First-principles data

With r²SCAN+rVV10, we obtain for CO2 on clean In0.5Ga0.5As(110) (adsorbed without dissociation, 0.69/nm²) (remark: the alloy is an ordered stand-in) a d_min(O_ads···In_surf), nonbonded of 2.81 Å and a largest adsorption-induced change in C-O bond length of 0.006 Å.